Task: estimate the G0W0@ωB97X-D3(BJ)//ωB97X-D3(BJ) result for gaseous NbCl5(NH3) (name: amminepentachloroniobium) (remark: not checked against measurements).
Answer: binding energy of occupied level 1, counted from the highest, with levels of like energy grouped 10.7 eV, binding energy of occupied level 2, counted from the highest, with levels of like energy grouped 11.4 eV, binding energy of occupied level 3, counted from the highest, with levels of like energy grouped 11.6 eV, binding energy of occupied level 4, counted from the highest, with levels of like energy grouped 12.6 eV, binding energy of occupied level 5, counted from the highest, with levels of like energy grouped 13.2 eV and binding energy of occupied level 6, counted from the highest, with levels of like energy grouped 13.3 eV

Q: What does G0W0@ωB97X-D3(BJ)//ωB97X-D3(BJ) give for gaseous Ti(NH2)2(NMe2) (name: diamido(dimethylamido)titanium) (remark: not checked against measurements)?
A: The binding energy of occupied level 1, counted from the highest, with levels of like energy grouped is 6.5 eV, the binding energy of occupied level 2, counted from the highest, with levels of like energy grouped is 8.4 eV, the binding energy of occupied level 3, counted from the highest, with levels of like energy grouped is 9.4 eV, the binding energy of occupied level 4, counted from the highest, with levels of like energy grouped is 11.1 eV, the binding energy of occupied level 5, counted from the highest, with levels of like energy grouped is 12.3 eV and the binding energy of occupied level 6, counted from the highest, with levels of like energy grouped is 12.8 eV.

Task: estimate the G0W0@ωB97X-D3(BJ)//ωB97X-D3(BJ) result for gaseous SiBr3 (name: tribromosilyl radical) (remark: not checked against measurements).
Answer: binding energy of occupied level 1, counted from the highest, with levels of like energy grouped 8.9 eV, binding energy of occupied level 2, counted from the highest, with levels of like energy grouped 10.9 eV, binding energy of occupied level 3, counted from the highest, with levels of like energy grouped 11.2 eV, binding energy of occupied level 4, counted from the highest, with levels of like energy grouped 11.8 eV, binding energy of occupied level 5, counted from the highest, with levels of like energy grouped 12.3 eV and binding energy of occupied level 6, counted from the highest, with levels of like energy grouped 12.8 eV

Q: What does G0W0@ωB97X-D3(BJ)//ωB97X-D3(BJ) give for gaseous InH2(OEt) (name: ethoxodihydridoindium)?
A: The binding energy of occupied level 1, counted from the highest, with levels of like energy grouped is 9.8 eV.

Q: What does G0W0@ωB97X-D3(BJ)//ωB97X-D3(BJ) give for gaseous InH3(NMe3) (name: trihydrido(trimethylamine)indium)?
A: The binding energy of occupied level 1, counted from the highest, with levels of like energy grouped is 9.7 eV.

Q: What does G0W0@ωB97X-D3(BJ)//ωB97X-D3(BJ) give for gaseous AlH3(NEtMe2) (name: (ethyldimethylamine)trihydridoaluminium (DMEAA))?
A: The binding energy of occupied level 1, counted from the highest, with levels of like energy grouped is 10.0 eV.

Task: estimate the G0W0@ωB97X-D3(BJ)//ωB97X-D3(BJ) result for gaseous SnMe(OMe)3 (name: trimethoxo(methyl)tin).
Answer: binding energy of occupied level 1, counted from the highest, with levels of like energy grouped 10.3 eV

Q: What does G0W0@ωB97X-D3(BJ)//ωB97X-D3(BJ) give for gaseous Cr(CO)3 (name: tricarbonylchromium) (remark: not checked against measurements; a ground state's spin is unsure)?
A: The binding energy of occupied level 1, counted from the highest, with levels of like energy grouped is 6.3 eV, the binding energy of occupied level 2, counted from the highest, with levels of like energy grouped is 6.9 eV, the binding energy of occupied level 3, counted from the highest, with levels of like energy grouped is 8.0 eV, the binding energy of occupied level 4, counted from the highest, with levels of like energy grouped is 8.3 eV, the binding energy of occupied level 5, counted from the highest, with levels of like energy grouped is 8.5 eV and the binding energy of occupied level 6, counted from the highest, with levels of like energy grouped is 14.3 eV.

Q: What does G0W0@ωB97X-D3(BJ)//ωB97X-D3(BJ) give for gaseous PhPO3H2 (name: phenylphosphonic acid)?
A: The binding energy of occupied level 1, counted from the highest, with levels of like energy grouped is 9.6 eV, the binding energy of occupied level 2, counted from the highest, with levels of like energy grouped is 9.7 eV, the binding energy of occupied level 3, counted from the highest, with levels of like energy grouped is 11.1 eV, the binding energy of occupied level 4, counted from the highest, with levels of like energy grouped is 12.1 eV, the binding energy of occupied level 5, counted from the highest, with levels of like energy grouped is 12.6 eV and the binding energy of occupied level 6, counted from the highest, with levels of like energy grouped is 13.1 eV.

Q: What does G0W0@ωB97X-D3(BJ)//ωB97X-D3(BJ) give for gaseous GeClBr3 (name: tribromochlorogermane)?
A: The binding energy of occupied level 1, counted from the highest, with levels of like energy grouped is 11.2 eV, the binding energy of occupied level 2, counted from the highest, with levels of like energy grouped is 11.7 eV, the binding energy of occupied level 3, counted from the highest, with levels of like energy grouped is 12.4 eV, the binding energy of occupied level 4, counted from the highest, with levels of like energy grouped is 14.0 eV, the binding energy of occupied level 5, counted from the highest, with levels of like energy grouped is 14.3 eV and the binding energy of occupied level 6, counted from the highest, with levels of like energy grouped is 18.1 eV.

Task: estimate the G0W0@ωB97X-D3(BJ)//ωB97X-D3(BJ) result for gaseous Ge(SiH3)2 (name: bis(silyl)germanium).
Answer: binding energy of occupied level 1, counted from the highest, with levels of like energy grouped 8.7 eV, binding energy of occupied level 2, counted from the highest, with levels of like energy grouped 9.4 eV, binding energy of occupied level 3, counted from the highest, with levels of like energy grouped 12.3 eV, binding energy of occupied level 4, counted from the highest, with levels of like energy grouped 12.8 eV, binding energy of occupied level 5, counted from the highest, with levels of like energy grouped 15.3 eV and binding energy of occupied level 6, counted from the highest, with levels of like energy grouped 17.4 eV

Q: What does G0W0@ωB97X-D3(BJ)//ωB97X-D3(BJ) give for gaseous ZrCl4(NCMe) (name: (acetonitrile)tetrachlorozirconium) (remark: not checked against measurements)?
A: The binding energy of occupied level 1, counted from the highest, with levels of like energy grouped is 11.0 eV, the binding energy of occupied level 2, counted from the highest, with levels of like energy grouped is 11.4 eV, the binding energy of occupied level 3, counted from the highest, with levels of like energy grouped is 11.4 eV, the binding energy of occupied level 4, counted from the highest, with levels of like energy grouped is 11.8 eV, the binding energy of occupied level 5, counted from the highest, with levels of like energy grouped is 12.2 eV and the binding energy of occupied level 6, counted from the highest, with levels of like energy grouped is 12.4 eV.